First-principles data

gaseous Ni(Me-amd)2, Me-amd: N,N'-dimethylacetamidinato; ωB97M(2)//PBE0-D3(BJ); energy of the triplet relative to the singlet: 81.8 kJ/mol
gaseous MoHCp(CO)2; PW6B95-D3(BJ)//ωB97X-D3(BJ); energy of the triplet relative to the singlet: 25.3 kJ/mol
gaseous ScCl; PBE0-D3(BJ) (remark: a ground state's spin is unsure); energy of the triplet relative to the singlet: -9.9 kJ/mol
gaseous CoHCl(CO)2(NO); ωB97M-V//ωB97X-D3(BJ) (remark: spin-contaminated); energy of the triplet relative to the singlet: 27.5 kJ/mol
gaseous P(NMe2); PBE0-D3(BJ); energy of the triplet relative to the singlet: 5.7 kJ/mol
gaseous HfBr2; PBE0-D3(BJ); energy of the triplet relative to the singlet: 22.5 kJ/mol
gaseous LaF; ωB97M-V//PBE0-D3(BJ) (remark: spin-contaminated); energy of the triplet relative to the singlet: 20.4 kJ/mol
gaseous [V(iPr)4]2; PBE0-D3(BJ) (remark: a ground state's spin is unsure); energy of the triplet relative to the singlet: 0.0 kJ/mol
gaseous Ru(PF3)4; r2SCAN-D4//PBE0-D3(BJ); energy of the triplet relative to the singlet: 32.3 kJ/mol
gaseous Os(PF3)4; r2SCAN-D4//PBE0-D3(BJ); energy of the triplet relative to the singlet: 26.0 kJ/mol
gaseous Rh(NH2NH)Cl2; PW6B95-D3(BJ)//ωB97X-D3(BJ); energy of the triplet relative to the singlet: 29.5 kJ/mol
gaseous RhCl3; ωB97M-V//PBE0-D3(BJ) (remark: a ground state's spin is unsure); energy of the triplet relative to the singlet: 3.1 kJ/mol; energy of the quintet relative to the singlet: 36.1 kJ/mol
gaseous RuHCl3; r2SCAN-D4//ωB97X-D3(BJ) (remark: a ground state's spin is unsure); energy of the triplet relative to the singlet: -6.3 kJ/mol
gaseous IrH(CH3O)(acac), acac: acetylacetonate; r2SCAN-D4//ωB97X-D3(BJ); energy of the triplet relative to the singlet: 2.9 kJ/mol